Calculated properties

Compound	Space group	System	Method	Remark	Result	measured
Ta₁₂SnSe₃	P4mm, tetragonal	-	r2SCAN+rVV10	-	volumetric mass density 14.09 g cm⁻³; ΔE vs. competing phases 57 meV/atom; E_coh per atom 7.26 eV/atom; DOS at the Fermi level 0.58 per eV per atom	-
Ti₃V₅Co₈Cu₃Si₈	Pmm2, orthorhombic	-	r2SCAN meta-GGA	-	mean atomic volume 12.6 A^3/atom	-
CuAu₄Be	P4/mmm, tetragonal	-	r2SCAN meta-GGA	-	total magnetic moment per atom 0.00 μB/atom	-
Ca₂PtO₄	Pbam, orthorhombic	-	r2SCAN meta-GGA	-	mean atomic volume 12.5 A^3/atom	-
SnSb2I2	P-3m1	(10-13) surface	r2SCAN+rVV10	-	surface energy per unit area 0.29 J/m^2	-
GaSn₂Br₅	Cmcm, orthorhombic	Va_Sn⁰	r2SCAN meta-GGA	-	M_tot(with vacancy) − M_tot(pristine) 0.00 μ_B	-
o-holmium manganite	-	-	r2SCAN+U	4f moments left out	total magnetic moment per atom 0.80 μB/atom	-
Y₇Cu₃Te₁₂	P1, triclinic	-	r2SCAN+rVV10	-	shear modulus 23 GPa; E 58 GPa	-
Ti₁₀GaSb₆	P3̄1m, trigonal	(213̄0) surface	r2SCAN meta-GGA	-	surface energy per unit area 1.25 J/m^2	-
ScHf₄N₅	I4/m, tetragonal	(310) surface	r2SCAN meta-GGA	-	work function 1.97 eV	-
ordered MoSe₀.₅S₁.₅	Pnma, orthorhombic	-	r2SCAN meta-GGA	-	formation energy from the elements -0.92 eV/atom	-
Cd3BeS4	I-42m	-	r2SCAN meta-GGA	-	mean atomic volume 22.1 A^3/atom	-
NdMg₃	Fm3̄m, cubic	-	r2SCAN meta-GGA	-	shear modulus 30 GPa; E 72 GPa	-
germanium(IV) selenide (GeSe₂)	P2₁/c, monoclinic	-	r2SCAN+D4	-	volumetric mass density 4.55 g cm⁻³; ΔE vs. competing phases 9 meV/atom	GeSe2 (layered, α-GeS2 type, P21/c): density 4.39 g/cm³
Ca₂₆GeS₂₇	Fm3̄m, cubic	-	HSE06 hybrid DFT	-	calculated electronic band gap 3.11 eV	-
Zr₃Co₅Si	P3̄m1, trigonal	-	r2SCAN meta-GGA	-	shear modulus 87 GPa; E 224 GPa	-
AlSi₂C₂N	Cmc2₁, orthorhombic	-	DD-RSH-CAM	-	calculated excess of the smallest direct bandgap over the fundamental bandgap at the DD-RSH-CAM level 0.00 eV	-
HgSb2O6	P-31m	-	HSE06 hybrid DFT	-	calculated smallest direct band-gap energy Eg,dir 2.91 eV; calculated Eg^SOC 2.08 eV	-
Al₂SiB₂	P6₃mc, hexagonal	-	r2SCAN meta-GGA	-	formation energy from the elements -0.02 eV/atom	-
Na₁₅Mg₄Al₇Sn₄O₃₀	C2, monoclinic	-	r2SCAN meta-GGA	-	electronic dielectric permittivity εel (r2SCAN meta-GGA) 2.99	-
Cu₁₆ZnGa₁₅Se₁₆S₁₅I	P1, triclinic	non-spin-polarized	r2SCANh	-	mean atomic volume 20.4 A^3/atom	-
bismuthyl fluoride (BiOF)	Pbcm, orthorhombic	-	r2SCAN+D4	-	volumetric mass density 9.30 g cm⁻³	BiOF (zavaritskite, P4/nmm): density 9.21 g/cm³ (calculated from X-ray cell)
blue gold (AuIn₂)	-	-	r2SCAN meta-GGA	-	volumetric mass density 9.99 g cm⁻³; ΔE vs. competing phases -60 meV/atom; E_coh per atom 3.05 eV/atom; DOS at the Fermi level 0.33 per eV per atom	density 10.3 g/cm³
Na₂CaMn₂V₂SiO₁₂	I4₁/acd, tetragonal	-	r2SCAN meta-GGA	-	largest site-resolved magnetic moment 3.24 μ_B; saturation magnetization 0.00 T; energy change from FM to the most stable non-FM ordering -6 meV per magnetic atom	-
chalcopyrite MgSnAs₂	I4̄2d, tetragonal	-	r2SCAN meta-GGA	-	calculated electronic band gap 0.98 eV	-
anhydrous calcium sulfate (CaSO₄)	Cmcm, orthorhombic	-	HSE06 hybrid DFT	-	calculated smallest direct band-gap energy Eg,dir 7.56 eV	-
Hf12Re5Os4Ag5	Cmmm	-	r2SCAN meta-GGA	-	formation energy from the elements -0.42 eV/atom	-
WPd₂	I4/mmm, tetragonal	-	a calculation of the electrons' pair interaction (RPA screening on LDA's bands, with Morel-Anderson retardation)	-	effective Coulomb repulsion μ* at a phonon energy scale of 25 meV 0.13	-
NaHg₂InS₄	I4̄2m, tetragonal	-	r2SCAN+rVV10	-	shear modulus 10 GPa; E 29 GPa	-
Li₂TiN₂	Pmma, orthorhombic	-	r2SCAN meta-GGA	-	mean atomic volume 10.6 A^3/atom	-
CdS₂	Pbca, orthorhombic	-	r2SCAN+rVV10	-	mean atomic volume 21.3 A^3/atom	-
Li₂BaGeTe₄	I4̄2m, tetragonal	-	HSE06+D3	-	calculated electronic band gap 0.73 eV	-